Formula, Space group, System, Functional, Remark, Result
O₂* dissociation to 2 O* on Ir(111) pre-covered with 9.7 O atoms/nm², -, 1.03 nm² cell, RPBE//rev-vdW-DF2, "not checked against measurements; the layer rearranges into a higher form than its reference, and a lower one may exist; the search may have missed a lower arrangement of the layer", ΔE_rxn (species adsorbed separately) -0.81 eV
reaction Sc(acac)3* → Sc(acac)2* + acac* on Sc/Si-terminated ScSi(010) (axes c < a < b), -, acac: acetylacetonate, rev-vdW-DF2, the program warned about an electronic state, "Sc-O bond length in the transition state (breaking bond) 3.80 Å; ν_imag of the transition state (magnitude, slab frozen) 10 1/cm; net atomic Bader charges summed over the adsorbate in the transition state -2.43 e; zero-point energy contribution to the forward activation barrier -0.05 eV"
alpha-quartz SiO2, P3221, "Sn on Si's site, charge -1, spin 1/2, about C1 symmetry, nucleus: O with 1 Si at 1.59 Å and 1 Sn at 2.03 Å, 2.03 Å from the atom with the most spin", r2SCAN on HSE06 geometries, "a lower, rearranged state exists; in a test radical the isotropic part was over 25% off the all-electron value", isotropic hyperfine interaction with the oxygen-17 nucleus -129 MHz; anisotropic ¹⁷O hyperfine coupling constant b (A∥ = a + 2b) -28.8 MHz
glassy Ga₂O₃, -, "O atom (bonded to 3 Ga; 3.45 Å from the defect) at interstitial H (charge -1; as H on metal; nearest metals Ga at 1.5 Å, Ga at 3.0 Å, Ga at 3.1 Å, Ga at 3.1 Å and Ga at 3.2 Å)", LAK on r2SCAN geometries, such values missed their lab check; a learned potential made the glass; usually not the lowest form at this charge, ¹⁷O quadrupolar coupling constant C_Q 6.05 MHz
Ga-Zn-O in the amorphous phase (Ga:Zn at. ratio 2:1), -, "Zn atom (bonded to 3 O; 3.57 Å from the defect) at interstitial H (charge +1; as a hydroxyl; nearest metals Ga at 2.4 Å, Ga at 2.5 Å, Zn at 2.8 Å, Zn at 2.9 Å and Zn at 3.3 Å)", HSE06 on r2SCAN geometries, such values missed their lab check; a learned potential made the glass; includes a lasting rearrangement of the glass, ⁶⁷Zn C_Q 59.2 MHz
SiClN(CH₃)₂* → N(CH₃)₂* + SiCl* reaction on silicon-terminated PtSi(011) (axes b < a < c), -, -, rev-vdW-DF2, not checked against measurements, ΔE_rxn (species adsorbed separately) 0.01 eV
GaN, -, "oxygen interstitial, net spin 1 μB at charge +1 and 0 μB at charge 0", DD-r2SCAN, the same atoms are lower as another defect, configuration-coordinate difference ΔQ between the q = +1 and q = 0 equilibrium geometries 3.52 amu^½ Å; largest atomic displacement between the +1 and 0 charge states 0.41 Å
alpha-Al₂O₃, "R3̄c, rhombohedral", "substitutional magnesium impurity at the aluminum site paired with a hydrogen interstitial, charge 0, atom: O with 1 H at 1.00 Å, 3 Al at 1.90 to 2.16 Å and 1 Mg at 2.22 Å, 1.0 Å from the defect", r²SCAN, -, ground-state partial charge on oxygen from Bader analysis -1.55 e; change in O Bader charge relative to the perfect crystal 0.12 e
amorphous In-Ga-Zn oxide (In:Ga:Zn = 2:2:1), -, "In atom (bonded to 5 O at 2.07 to 2.31 Å), defect-free, quenched sample 1", HSE06 on r2SCAN geometries, "such values missed their lab check, which had only other elements; a learned potential made the glass", quadrupole coupling constant C_Q of ¹¹⁵In -237 MHz
B-precovered Mo(110) (23.2 B per nm²) with adsorbed MoCl, -, 1.12 nm² cell, r2SCAN+rVV10//rev-vdW-DF2, the same calculation in rev-vdW-DF2 missed its lab check on clean surfaces, "formation energy (reference species: Mo(s), HCl(g), H₂(g)) -3.23 eV; change in E_ads with respect to the pristine surface (positive = less strongly bound) -2.42 eV"
InGaZnO₄, "P2/m, monoclinic", "substitutional platinum impurity at the gallium site, Ga and Zn ordered in rows, charge 0, spin 1/2, about Cs symmetry, nucleus: Pt with 5 O at 2.02 to 2.18 Å, part of the defect and with the most spin", r2SCAN on HSE06 geometries, -, Voronoi atomic spin population ρ 0.573 electrons
the gas-phase dissociative electron attachment e⁻ + SiHBr3 → SiHBr2⁻ + Br, -, -, PBE0-D3(BJ)//ωB97X-D3(BJ), not checked against measurements, reaction threshold energy from thermochemistry at 0 K 1.36 eV
Co adatom on a free-standing h-BN monolayer with a 21.8° 5-7 grain boundary with N-N bonds, -, -, HSE06+rVV10 on r2SCAN+rVV10 geometries, "the same calculation in r2SCAN+rVV10 missed its lab check; the highest hop lies on one face, not in the crossing", "energy at the penetration transition state, referenced to the free atom 1.14 eV; energy of the penetration transition state referenced to the adatom on the pristine sheet 1.40 eV"
"TiC (100), bare", -, "inhibitor layer of butanethiol (bound by BuSH → C4H9S* + H*), 1.21 nm² cell", rev-vdW-DF2//r2SCAN+rVV10, r2SCAN+rVV10 missed its lab check on layers' densities and losses, "saturation density of molecules, until sites are exhausted or further molecules bind over 0.5 eV more weakly than the first 2.5 molecules per nm²"
initially clean bixbyite In₂O₃(111) after adsorption of 1.7 HF/nm², -, "removal of one surface atom as H2O(g), 1.78 nm² cell", rev-vdW-DF2//r2SCAN+rVV10, not checked against measurements; an upper bound, "energy of removal at the most favourable site found, using surface ligands where any are needed 2.37 eV"
gaseous FeCpH(CO)⁺, -, "rearranged, cation of: carbonyl(cyclopentadienyl)hydridoiron", ωB97M-V//ωB97X-D3(BJ), -, spin multiplicity of the lowest electronic state 4
Cd₃In, "Pm3̄m, cubic", r2SCAN structure, LAK, the lattice has imaginary phonons at 295 K in one or more functionals, average Fermi velocity 16.0 ×10⁵ m/s
Ti(C₆H₆)₂ on N/Ti-terminated TiN(100), -, -, detailed balance with unit sticking on r2SCAN+rVV10//rev-vdW-DF2, the same calculation in rev-vdW-DF2 missed its lab check on binding energies, log10 k_des (s⁻¹) at 200 °C 5.2; log10 k_des (s⁻¹) at 300 °C 7.2; log10 k_des (s⁻¹) at 400 °C 8.5
atomic P adlayer on Si-terminated Mo₅Si₃(110), -, 1.01 nm² cell, r2SCAN+rVV10//rev-vdW-DF2, not checked against measurements; lies above a mixture of thinner and denser layers in rev-vdW-DF2, "ΔE_f per adsorbate at 9.9 nm^-2 vs. PH₃(g) and H₂(g), mean -0.65 eV"
"amorphous Si₃N₄ film surface with NH₂ and NH site densities of 4.3 and 4.3 nm⁻², respectively", -, "tetrakis(tert-butoxo)hafnium adsorbed on a full inhibitor layer of acetylacetone (enol) (bound by Hacac + NH2* → C5H7O2* + NH3; 3.4 per nm²), 1.16 nm² cell, gas at 10 Pa", transition-state theory on ωB97M-V//r2SCAN+rVV10, not checked against measurements; crowded by its periodic images; one patch of a glass that a learned potential made; the slab has a lower form; with estimated vibrations, "base-10 logarithm of the equilibrium fractional coverage of the intact adsorbate at 250 °C, without reactions -6.7"
O-precovered Ru(0001) (11.8 O per nm²) with adsorbed HCOO, -, 1.02 nm² cell, rev-vdW-DF2, -, q_Bader(ads) -0.46 e; adsorbate-induced work function change -0.43 eV; maximum harmonic vibrational wavenumber of the adsorbate 2975 1/cm
gas-phase reaction Cu(acac)2 → Cu(acac)(CH3) + CH3C(O)CHCO, -, acac: acetylacetonate, rev-vdW-DF2//PBE0-D3(BJ), not checked against measurements, "heat of reaction, ΔH, at 298 K 230.8 kJ/mol"
gaseous Fe(OH)⁻, -, "quintet, anion of: hydroxoiron", ωB97X-D3(BJ), -, harmonic vibrational frequency of mode 1 of 3 (ascending order) 521 1/cm; harmonic vibrational frequency of mode 2 of 3 (ascending order) 547 1/cm; harmonic vibrational frequency of mode 3 of 3 (ascending order) 3865 1/cm
In-Ga-O in the amorphous phase (In:Ga at. ratio 1:1), -, "Ga atom (neighbours O at 1.79, 1.84 and 1.85 Å; H at 1.60 Å; nearest metal Ga at 2.98 Å; 1.6 Å from the defect) at an O vacancy holding one H (charge +1; as H on metal; the missing O was bonded to 2 In and 1 Ga; nearest metals Ga at 1.7 Å, In at 2.1 Å, In at 2.8 Å, Ga at 3.1 Å and Ga at 3.2 Å)", r²SCAN, "not checked against measurements; a learned potential made the glass; without the cell's charged background, about 0.2 eV higher per unit of positive charge; with the core hole its sign may differ", "Ga 1s binding energy shift without final-state effects, relative to the Ga average in the defect-free film 0.45 eV; initial-state contribution to the Ga 1s binding energy shift, referenced to the same atom with no defect present 0.43 eV"
"NH₂/NH₃-terminated AlN(0001), with NH₂ on 3/4 and NH₃ on 1/4 of the topmost Al atoms", -, "bis(2,4-dimethylpentadienyl)ruthenium adsorbed, 1.00 nm² cell", transition-state theory on r2SCAN+rVV10, not checked against measurements; the polar slab has an unscreened field, "E_a(molecular desorption, 250 °C) in the Arrhenius rate law 0.63 eV; log10 of the pre-exponential factor for molecular desorption in s⁻¹ at 250 °C 17.4; log10 of the first-order rate constant for molecular desorption in s⁻¹ at 150 °C 9.9; log10 of the first-order rate constant for molecular desorption in s⁻¹ at 250 °C 11.3; log10 of the first-order rate constant for molecular desorption in s⁻¹ at 350 °C 12.3; log10 of the first-order rate constant for molecular desorption in s⁻¹ at 450 °C 13.0"
gas-phase dissociation Mg(O2CH)2⁺ (rearranged) → Mg(O2CH) + O2CH⁺ (rearranged), -, -, ωB97M-V//ωB97X-D3(BJ), not checked against measurements, energy of dissociation at 0 K 2.70 eV
4H-SiC, -, "substitutional chlorine impurity at the carbon site paired with an oxygen interstitial, in its lowest form at each charge", HSE06, not checked against measurements, "V_rel (q = 0) 18.7 Å³; strain derivative of the formation energy in charge state 0 under tensile biaxial strain in the (001) plane -486 meV/%; minimum ∂E_form/∂ε over orientations, uniaxial tension along [100] with lateral relaxation, charge state 0 -223 meV/%; strain sensitivity of the defect formation energy under [100] uniaxial tensile stress, signed maximum over orientations (q = 0) -130 meV/%"
interstitial H at the Σ5 (310)[001] symmetric tilt grain boundary in CsCl-type RuAl, -, one solute atom per 0.84 nm², GGA-PBEsol, not checked against measurements, ground-state-site segregation energy from an interstitial site in bulk RuAl (negative if energetically favourable) -0.49 eV
gallium at the Σ9 (221)[11̄0] symmetric tilt grain boundary in fcc aluminum, -, "substituting for Al 0.6 Å from the boundary plane, one solute atom per 0.96 nm²", r²SCAN, this method missed its lab check, energy change on moving the solute from a substitutional site in bulk Al to the segregation site -0.22 eV
nitrided SiO₂ on Si(001), -, "Si dangling bond (backed by three Si, a centre of the Pb family) near the interface, 1.0 Å into the Si from interface 1, total charge 0, reaction: Si• + H2 → Si-H + H", r²SCAN, "one path at one site in one model; the released atom ends up bonded, not free; the same calculation in HSE06 missed its lab check", "barrier for the forward reaction 0.24 eV; activation energy of the reverse reaction 0.26 eV; energy difference between final and initial states, E_f − E_i -0.02 eV"
a regular Si-Si bond near the interface of Si4O5N2 on Si(001), -, "0.1 Å into the amorphous Si4O5N2 from interface 2, total charge 0, reaction: Si-Si + H2 → Si-H + H-Si", r2SCAN + transition-state theory with a kT/h prefactor, "one path at one site in one model; more than one step, with one saddle converged; not checked against measurements", "common logarithm of the forward rate coefficient in s⁻¹, with zero-point correction, at 125 °C -12.9; common logarithm of the forward rate coefficient in s⁻¹, with zero-point correction, at 400 °C -2.1; log10 of the backward rate constant in s⁻¹, including ZPE correction, at 125 °C 2.6; log10 of the backward rate constant in s⁻¹, including ZPE correction, at 400 °C 7.1"
tetragonal P42/nmc ZrO₂ with Si substituting 6.25% of the cations, -, "stress-free, one quasi-random Zr30Si2O64 cell", HSE06, "not checked against measurements; the tetragonal cell is distorted, and is tetragonal only on average", calculated energy gap (counting any defect levels) 5.75 eV